We ran ωB97X-D3(BJ) on the gas-phase ligand exchange SnCl4 + BH3 → SnHCl3 + BH2Cl and found that its Sn–H internuclear separation for the new bond in the first-listed product is 1.69 Å, its Sn–H Mayer bond order in the first product (new bond) is 0.91 and its Sn Hirshfeld charge (first product) is 0.55 e. When gaseous SnH2Cl2 is calculated with PBE0-D3(BJ), the R(Sn-H), central atom-ligand is 1.697 Å, the R(Sn-Cl), central atom-ligand is 2.318 Å, the IAO atomic charge at the Sn centre is 1.02 e and the central-atom Sn charge from Bader charge analysis is 1.75 e. When gaseous SnH2(vinyl)⁻ (singlet, anion of: dihydrido(vinyl)tin) is calculated with ωB97X-D3(BJ), the center-to-ligand Sn-H separation is 1.796 Å, the center-to-ligand Sn-C separation is 2.216 Å, the C–Sn–H angle is 94 ° and the ∠H–Sn–H is 92 °. We ran ωB97X-D3(BJ) on gaseous SnH(NMe2)2 (name: bis(dimethylamido)hydridotin) and found that its center-to-ligand Sn-H separation is 1.740 Å, its shortest Sn–N bond length (central atom to ligand) is 2.034 Å, its longest center-to-ligand Sn–N distance is 2.048 Å, its H–Sn–N angle is 104 ° and its ∠N–Sn–N is 103 °. We ran ωB97X-D3(BJ) on gaseous SnH2Ph⁻ (singlet, anion of: dihydrido(phenyl)tin) and found that its center-to-ligand Sn-H separation is 1.790 Å, its center-to-ligand Sn-C separation is 2.226 Å, its smallest C–Sn–H bond angle is 93 °, its largest C–Sn–H bond angle is 94 ° and its ∠H–Sn–H is 93 °. When gaseous SnH2(NMe2) (name: (dimethylamido)dihydridotin) is calculated with ωB97X-D3(BJ), the center-to-ligand Sn-H separation is 1.726 Å, the Sn–N separation is 2.027 Å, the ∠H–Sn–H is 110 ° and the H–Sn–N angle is 103 °. When gaseous SnH3⁻ (singlet, anion of: tin trihydride) is calculated with ωB97X-D3(BJ), the center-to-ligand Sn-H separation is 1.791 Å and the ∠H–Sn–H is 93 °. When gaseous SnHBr3 is calculated with PBE0-D3(BJ), the R(Sn-H), central atom-ligand is 1.698 Å, the R(Sn-Br), central atom-ligand is 2.454 Å, the IAO atomic charge at the Sn centre is 0.97 e and the central-atom Sn charge from Bader charge analysis is 1.69 e. We ran PBE0-D3(BJ) on gaseous SnH2Br2 and found that its R(Sn-H), central atom-ligand is 1.699 Å, its R(Sn-Br), central atom-ligand is 2.466 Å, its IAO atomic charge at the Sn centre is 0.88 e and its central-atom Sn charge from Bader charge analysis is 1.60 e. We ran ωB97X-D3(BJ) on gaseous SnH2(py) (name: dihydrido(pyridine)tin) and found that its center-to-ligand Sn-H separation is 1.772 Å, its Sn–N separation is 2.341 Å, its ∠H–Sn–H is 92 ° and its H–Sn–N angle is 86 °. We ran ωB97X-D3(BJ) on gaseous SnH2(OMe2)⁺ (doublet, cation of: (dimethyl ether)dihydridotin) and found that its center-to-ligand Sn-H separation is 1.706 Å, its Sn–O separation is 2.148 Å, its ∠H–Sn–H is 119 ° and its H–Sn–O angle is 96 °. We ran ωB97X-D3(BJ) on gaseous SnH2Br2⁻ (doublet, anion of: dibromodihydridotin) and found that its center-to-ligand Sn-H separation is 1.728 Å, its center-to-ligand Sn-Br separation is 2.703 Å, its ∠Br–Sn–Br is 160 °, its Br–Sn–H angle is 96 ° and its ∠H–Sn–H is 106 °.